Simulation summary

Within ωB97M-V/SMD//B3LYP-D4 with 12 explicit outer waters and a learned potential's vibrations, the aqueous conversion of [Ca(C6H6O7)(H2O)5] (dodecahedral, singlet, ligand bound by 1 alcohol OH and 2 carboxyl O, protonated at carboxyl O and coordinated alcohol O) to [Ca(C6H6O7)(H2O)6] (capped octahedral, singlet, ligand bound by 1 carboxyl O, protonated at alcohol O and carboxyl O) (balanced by liquid water; ligand, in any protonation state: citrate) (remark: not checked against measurements; unsure by about 10 kJ/mol) is found to have a standard Gibbs free energy change at 25 °C of 9.0 kJ/mol.
F_{O}-Mg_{Hf} in monoclinic HfO2 (P2_1/c, No. 14) (charge 0, spin 1/2, on the O site with 3 Hf at a mean 2.08 Å, about C1 symmetry, nucleus: F with 1 Mg at 2.07 Å and 2 Hf at 2.14 to 2.23 Å, part of the defect, 2.72 Å from the atom with the most spin) was studied in r2SCAN on HSE06 geometries (remark: this charge is never the stable one), where its integrated spin magnetization in the atom's Voronoi volume equals 0.002 electrons.
Within RPBE, a single Bi adatom at an A step (with a square microfacet) of Au(111) (remark: the same calculation in r2SCAN+rVV10 missed its lab check on barriers) is found to have an Ea for hopping on the upper terrace of 0.119 eV, a migration barrier along the step bottom, by hopping of 0.481 eV, a downhill hopping barrier across the step, from the upper edge of 0.421 eV, an Ehrlich–Schwoebel barrier for hopping (step-descent saddle energy minus terrace saddle energy) of 0.103 eV, a push-out barrier for step descent, from the upper edge of 0.052 eV and an ES barrier for descent by exchange, E_saddle(step) − E_saddle(terrace) of -0.266 eV.
An O atom (bonded to 4 In at 2.12 to 2.38 Å) in In-Zn-O in the amorphous phase (In:Zn at. ratio 2:1) (defect-free, quenched sample 5) was studied in r2SCAN with semicore states (remark: such values missed their lab check; a learned potential made the glass), where its C_Q(¹⁷O) equals 2.58 MHz.
Within rev-vdW-DF2, the reaction AlCl3* → AlCl2* + Cl* on Al-terminated θ-CuAl2(001) precovered with 2.2 dmap per nm² (1.83 nm² cell, dmap: 1-dimethylamino-2-propoxide) (remark: this method missed its lab check on clean surfaces' barriers; the layer rearranges into a higher form than its reference, and a lower one may exist) is found to have an Ea,app (from the gas-phase reactant) of -1.45 eV.
tetragonal (P42/nmc) Hf0.25Zr0.75O2 with Ba on 3.12% of the cation sites and compensating vacancies on 1.56% of the O sites (stress-free, one quasi-random Zr24Hf7BaO63 cell) was studied in r2SCAN+rVV10, where its CN_eff(O) equals 3.3 and its average bond length of O equals 2.151 Å.
An O atom (bonded to 2 Si at 1.60 Å with an angle of 134°; 3.0 Å from the defect's centre; 5.2 Å into the amorphous SiO2 from the other interface) at interstitial H (charge -1; 6.0 Å into the amorphous SiO2 from the interface) in a stack of SiO2/Si(111) interface was studied in PBEsol ΔSCF on HSE06 geometries (remark: atoms' shifts narrowly missed their lab check; one small model of the interface), where its O 1s XPS peak shift toward higher binding energy from the average position inside the amorphous SiO2 before the defect is introduced equals -0.79 eV, its initial-state component of the O 1s binding-energy shift, referenced to the average peak position inside the pristine a-SiO2 equals -0.76 eV and its O 1s binding energy shift arising from final-state effects, relative to the average line inside the amorphous SiO2 in the absence of the defect equals -0.03 eV.
Within r2SCAN, Be-segregated Mo(001)/TiN(001) coincidence interface (one solute atom per 0.79 nm², matched at 8:9 surface cells, rotated by 45°, TiN strained by -0.7% and -0.7%) (remark: this method missed its lab check; an idealized interface, with no sites tried inside the TiN) is found to have a change in ideal work of separation per segregant atom, Rice-Wang thermodynamic model, segregant on the Mo fracture surface (negative if embrittling) of 0.55 eV and a change in work of separation per unit area (solute on the Mo fracture surface) of 0.11 J m⁻².